Calculated properties

crystal & theory & remark & result \\
\hline
W (110)/rock salt-type KBr (001) stack & r²SCAN+rVV10 & this method failed a lab check: a work of adhesion's change between two substrates & work of separation 0.45 J/m²; work of adhesion (at most twice the metal's surface energy) 0.45 J/m²; contact angle 152 degrees \\
hexagonal CdS (11-20) on monoclinic Nb2O5 (111) & r²SCAN+rVV10 & - & work of separation 0.57 J/m²; shortest distance across 2.23 Å; interface dipole -0.24 eV \\